Simulation summary

Formula	Symmetry	Case	Functional	Remark	Result
RuO₂	P4₂/mnm	one He atom captured by the Ru monovacancy, He coordinated by 6 O	RPBE on rescaled r2SCAN geometries	not checked against measurements; run without spin, though r2SCAN would give the crystal moments	vacancy trapping energy of interstitial helium neglecting zero-point energy (positive when trapping is favorable) 1.56 eV; He–vacancy binding energy (relative to interstitial He, positive for attraction, with r2SCAN ZPE correction) 1.60 eV
wet-chemical scission of the scandium silicate model compound Sc(OH)₂(H₂O)–OSi(OH)₃ at its Sc–O bond by aqueous H₂O₂ along a pathway that conserves the O–O bond	-	3 additional explicit water molecules, 1 M etchant, pathway in which the metal first binds the incoming group	PBE0-D3(BJ)/SMD//B3LYP-D4	this method missed its lab check; the change with temperature is unreliable; the metal has fewer neighbors than in many solids, so may react far more easily than its film; the metal may hold too few waters; ωB97M-V's barriers on metals are below measured ones; forms with a further bridge, which can be much lower, were left out	common logarithm of the transition-state theory (TST) rate per bond per second in 1 molar etchant at 80 °C 6.3
orthorhombic (oIII, Pca2_1) HfO₂ with 1.56% of its oxygen sites left vacant without charge compensation	-	(001) orientation, 0% equibiaxial strain, Hf₃₂O₆₃ simulation cell, homogeneous switching through the tetragonal (T) phase	DFT (LDA)	not checked against measurements	energy barrier for polarization reversal 81.6 meV per formula unit; energy of the polarization-reversed state with respect to the starting state, for a fixed dopant arrangement 0.1 meV per formula unit; Psp (half the switching charge along c) 57.6 μC cm⁻²
Ir(111) with no preadsorbed species	-	band of the rock of CH2 bonded to two C (the lower in wavenumber of 2 such; 2 modes per cell) at the reacting site after the step Ru(EtCp)2 → C14H17Ru* + H* (Ru(EtCp)2 dissociates at a C-H bond of an ethyl's CH3), in-plane cell area of 1.0 nm²	rev-vdW-DF2	such values missed their lab check in r2SCAN+rVV10; the product may have lower forms	ω_harm (intensity-weighted mean) 339 cm^-1
interstitial H in amorphous In-Ga-Zn oxide (In:Ga:Zn = 1:2:1)	-	171-atom sample no. 6	HSE06 + transition-state theory with r2SCAN prefactors	a learned potential made the glass; the activation energy is too high, to judge by measurements	log10 of the defect diffusion coefficient in cm²/s for charge state +1 at 100 °C -13.9; log10 of the defect diffusion coefficient in cm²/s for charge state +1 at 200 °C -11.5; log10 of the defect diffusion coefficient in cm²/s for charge state +1 at 300 °C -9.9; log10 of the defect diffusion coefficient in cm²/s for charge state +1 at 400 °C -8.8
fluorinated α-phase Al₂O₃(0001) with 15.3 F per square nanometre	-	ligand transfer F* + In(CH3)3 → CH3* + InF(CH3)2, which hands CH3 to a top Al atom (originally bonded to 3 O and 3 F), surface area of 1.37 nm² per cell	HSE06-D3(BJ)//r2SCAN+rVV10	r2SCAN+rVV10 missed its lab check on barriers	ΔE‡ relative to the adsorbed state 1.47 eV; energy of the transition state relative to the isolated reactants 0.92 eV; reverse barrier height referenced to the adsorbed products 0.56 eV; overall activation energy with desorption included, taken as the largest climb from any state to a later one 2.13 eV
w-AlN	-	scandium incorporated on the aluminum sublattice adjacent to boron incorporated on the aluminum sublattice, q = +1, point group Cs	HSE06 at r2SCAN's lattice	-	average B–N bond length over 3 bonds to the defect B 1.510 angstrom
amorphous InGaZnO₄ surface with 6.9 OH groups per nm²	-	band of the O-H stretch of hydrogen-bonded OH bonded to Al and In (one mode per cell) at the reacting site before the step O-H* + O-AlCl2* → (O)2AlCl* + HCl (earlier: AlCl3 monomer binds at O-H and loses Cl as HCl), in-plane cell area of 1.2 nm²	DFT-PBEsol	not checked against measurements; one small patch, and a learned potential made the glass; other bonds also changed, which the equation doesn't show	IR intensity per cell with the field normal to the surface 260 km/mol
diamond cubic Si	Fd-3m	In on Si's site next to interstitial Cr, charge +1, spin 2, about Cs symmetry, nucleus: Cr with 9 Si at 2.52 to 2.85 Å and 1 In at 2.61 Å, part of the defect and with the most spin	PBEsol on HSE06 geometries	transition-metal guests' couplings missed their lab check; the orbital term is left out, and may be large	A_iso(⁵³Cr) 14.0 MHz; axial part (A∥ − A_iso)/2 of the ⁵³Cr hyperfine tensor -2.15 MHz
thermal ALD of W on W(110) using W(CH₃)₆ and N₂O	-	doses: 10 Pa for 2 s then 100 Pa for 10 s, with 5 s purges	a mean-field microkinetic model on rev-vdW-DF2 (worse than guessing on published processes)	this model missed its lab check; the model has no sink for the precursor's carbon, so any that stays limits growth; saturation is unsure, as dense layers rebuild the surface; rests on which adsorbates are assumed to crowd each other; the precursor may go on decomposing, so the real window may end far lower; the film may be impure	lower limit of the ALD temperature window (scanned from 50 to 400 °C) 175 °C
one Nb adatom on free-standing monolayer 1H-MoS₂ carrying a columnar O double substitution of S	-	adatom at its binding site	r2SCAN+rVV10	this method missed its lab check	d⊥ from the sheet mid-plane 2.26 angstrom
wurtzite GaN alloyed with Zn and Si at 8.33% and 8.33% of the cation sites, respectively	-	(0001)-oriented film at 0% biaxial strain, single Ga₄₀Zn₄Si₄N₄₈ special quasirandom structure, lowest unconstrained polarization-switching path found for 48 formula units	DFT (LDA)	not checked against measurements	energy barrier for polarization reversal 110.4 meV per formula unit
a-In–Ga–Zn–O with cation ratio In:Ga:Zn = 2:1:1	-	In atom (bonded to 5 O; 2.99 Å from the defect) at interstitial H (charge -1; as a hydroxyl; nearest metals Zn at 2.6 Å, In at 2.7 Å, In at 3.0 Å, In at 3.1 Å and In at 3.1 Å)	DFT-r2SCAN	not checked against measurements; a learned potential made the glass; metals trap two of the electrons, and in HSE06 such forms are almost never as stable as charge +1; includes a lasting rearrangement of the glass; without the cell's charged background, about 0.2 eV higher per unit of positive charge; with the core hole its sign may differ	initial-state contribution to the In 1s binding energy shift from the average over In atoms in the defect-free film -0.07 eV; initial-state In 1s core-level shift (CLS) from the same atom's binding energy in the pristine structure 0.03 eV
polar orthorhombic (Pca21) HfO2 with Sc on 12.5% of the cation sites and compensating vacancies on 3.12% of the O sites	-	(111) film at -2% biaxial strain, one quasi-random Hf28Sc4O62 cell, uniform polarization reversal with the polar and spacer layers swapping roles	DFT (LDA)	the same calculation in r2SCAN+rVV10 missed its lab check; real films switch at far lower fields	intrinsic switching field from the maximum slope of the energy path, forward 10.0 MV/cm; Ec,int from the path's maximum slope, backward direction 6.7 MV/cm
wurtzite AlN alloyed with Mg and Zr at 8.33% and 8.33% of the cation sites, respectively	-	(0001) film, +1% biaxial strain, Al₄₀Mg₄Zr₄N₄₈ SQS cell, homogeneous polarization switching via the h-BN-like structure	HSE06 on r2SCAN+rVV10 geometries	-	calculated band gap (at the transition state) 2.73 eV
adsorbed CH₃NC(CH₃)N on Ni–Si-terminated NiSi(010) (lattice constants ordered b < a < c)	-	-	rev-vdW-DF2	-	q_Bader(ads) -1.40 e; work function change upon adsorption at one adsorbate per 1.16 nm² -0.85 eV; harmonic ν_max of the adsorbate 3040 cm^-1
Ni at the Σ11 (332)[1-10] symmetric tilt grain boundary in bcc Mo	-	one solute atom per 0.93 nm²	DFT-PBEsol	only its sign in r2SCAN was checked against measurements	Δ(2γ_int) per solute atom in the Rice-Wang model, solute at its most stable site on either fracture surface (negative = embrittling) 0.12 eV
chlorine incorporated in place of oxygen in an amorphous Ga-Zn-O network (Ga-to-Zn ratio of 5 to 1)	-	-	HSE06 (relaxed in HSE06)	a learned potential made the glass; not checked against measurements; the sites that gave a value needn't be typical	site-to-site standard deviation of the oxygen vacancy filling energy (from ½Cl₂, charge +2 → +1, EF at the conduction band minimum) 0.71 eV
a-In–Ga–Zn–O with cation ratio In:Ga:Zn = 2:1:3	-	O atom (bonded to 2 In and 2 Zn; 2.61 Å from the defect) at an O vacancy holding two H (charge 0; as two H on metals; the missing O was bonded to 3 In and 1 Zn; nearest metals In at 2.0 Å, In at 2.1 Å, Zn at 2.5 Å, In at 2.6 Å and Zn at 3.2 Å)	LAK on r2SCAN geometries	such values missed their lab check; a learned potential made the glass; the sign means little, as η is near 1	¹⁷O NMR quadrupolar coupling parameter C_Q 2.80 MHz
3C-SiC	F-43m	scandium incorporated on the silicon sublattice, spin magnetic moments of 0 and 1 μB in charge states +1 and 0, respectively	DFT-HSE06	the spin is unsure; may be a broken-symmetry spin state; the carrier changes its orbital on the way; from an extrapolated curve; such barriers missed their lab check, and real ones can be far lower	classical hole capture barrier at charge 0 from the configuration coordinate diagram 0.08 eV; Marcus-theory energy barrier to hole capture, initial charge 0 0.08 eV
H-terminated Ge(100)-(2×1) (one H per dimer atom)	-	Cl atom (in ClFH; bonded to H and F) of reacted ClF3 (split into ClF (on H) and 2 × F (on Ge)), adsorption density 0.78 nm⁻²	PBEsol ΔSCF on r2SCAN+rVV10 geometries	not checked against measurements; other products may be lower; less sure, as electrons probably drifted into a level that the hole pulls down	ΔBE(Cl 2p3/2) vs. gas-phase ClF₃ (reference Cl bonded to 3 F) -8.81 eV
cubic In₂O₃	-	oxygen self-interstitial adjacent to titanium incorporated on the indium sublattice, charge -1, on the In site with 6 O at 2.13 to 2.23 Å, atom: In with 7 O at 2.14 to 2.32 Å, 2.2 Å from the defect	DFT-r2SCAN	-	net Bader charge on In in the ground state 1.97 e; In Bader charge variation ΔQ with respect to the perfect lattice 0.04 e
RhCl(PF₃)₂(ads) → Rh(PF₃)₂(ads) + Cl(ads) on Rh(211) at a Cl precoverage of 5.6 nm⁻²	-	in-plane cell area 1.78 nm²	harmonic transition-state theory on r2SCAN+rVV10//rev-vdW-DF2	the same calculation in rev-vdW-DF2 missed its lab check on clean surfaces' barriers; the saddle has no imaginary mode on a rigid slab; the slab's lower magnetic state isn't used; may be too fast, as any rise to the separated fragments isn't counted	base-10 logarithm of the reaction probability per incident gas molecule at 300 °C, if not blocked by the layer 0.0
amorphous Ga2O3	-	Ga atom (bonded to 5 O; 3.84 Å from the defect) at interstitial H (charge +1; as a hydroxyl; nearest metals Ga at 2.4 Å, Ga at 2.4 Å, Ga at 2.8 Å, Ga at 3.0 Å and Ga at 3.3 Å)	DFT-r2SCAN	not checked against measurements; a learned potential made the glass; without the cell's charged background, about 0.2 eV higher per unit of positive charge; with the core hole its sign may differ	initial-state contribution to the Ga 1s binding energy shift from the average over Ga atoms in the defect-free film 0.23 eV; initial-state Ga 1s core-level shift (CLS) from the same atom's binding energy in the pristine structure 0.01 eV
diamond(111) with each topmost C atom bonded to one H atom	-	band of the symmetric N-C stretch of CH3 bonded to N (mixed with the motion of the slab's own bonds; 4 modes per cell) at the reacting site after the step C-H* + Hf(NMe2)4 → C-Hf(NMe2)3* + HNMe2, in-plane cell area of 0.9 nm²	DFT-PBEsol	not checked against measurements; the product may have lower forms; less sure, as it couples to atoms that were held; rough, from few k-points	in-plane IR intensity per cell (x + y) 410 km/mol
reaction in water in which H₂O₂ oxidizes the Si–H bond of SiH(SiH₃)₂–H (a molecular model of silicon)	-	1 further explicit water, etchant at 1 mol/L, an alternative to the lowest path found, one-step oxidation	PBE0-D3(BJ)/SMD//B3LYP-D4	this method missed its lab check	largest free energy barrier at 25 °C measured from the reactants or any preceding minimum 147.8 kJ mol⁻¹
perovskite SrTiO₃ with 4 Sr replaced by Pb in a supercell of 8 formula units	-	unstressed P42mc structure, one quasi-random configuration, a ≤ b ≤ c in pseudocubic notation	DFT (LDA)	the same calculation in r2SCAN+rVV10 missed its lab check; the cell is polar, so this may be a frozen ferroelectric's response; omits the quantum motion that keeps real SrTiO3 non-polar	soft-mode frequency along the a axis 54 cm^-1; frequency of the b-polarised soft phonon 54 cm^-1; ω_soft (E ∥ c) 57 cm^-1; relative contribution of the soft mode to the lattice dielectric constant along a 0.23; fractional soft-mode contribution to ε_ion along b 0.23; fractional soft-mode contribution to ε_ion along c 0.32
Ta2Si	I4/mcm	free-standing 0.49 nm diameter [001] nanowire, 6 atoms per repeat, as Ta4Si2	DFT-r2SCAN	this method missed its lab check on elements' work functions; magnetic here, unlike the bulk, perhaps spuriously; counted from a Fermi level inside its gap	WF 4.15 eV
WSi₂	I4/mmm	interstitial vanadium diffusion	RPBE on r2SCAN geometries	not checked against measurements; may not be converged with the cell's size	transition-state solution energy of V, highest saddle, vs. elemental bulk V 7.15 eV
hydroxyl-covered monoclinic HfO₂(-111) with OH densities of 2.3 nm⁻² (terminal) and 2.3 nm⁻² (bridging)	-	C atom (in C11H19O2; bonded to O and 2 C; one of 2 alike) of reacted 2,2,6,6-tetramethyl-3,5-heptanedione (enol) (split into C11H19O2 (on Hf) and H (on O)), adsorption density 0.57 nm⁻²	HSE06 ΔSCF on r2SCAN+rVV10 geometries	its lab check passed, but had no case like this; other products may be lower	C 1s core ionization energy (relative to the vacuum level of the surface with no adsorbate, calibrated using one experimental peak) 292.12 eV
the reaction CH3CH2CHC* → CH3CHCHC* + H* on Mo/Si-terminated tetragonal MoSi2(110)	-	-	rev-vdW-DF2	not checked against measurements	ΔE_rxn (species adsorbed separately) 0.05 eV
gaseous GeH(SiH3)	-	name: hydrido(silyl)germanium	binary-encounter-Bethe (BEB) theory on Hartree-Fock orbitals with an ωB97M-V threshold	this method missed its lab check	maximum total electron-impact ionization cross section 9.21 Å²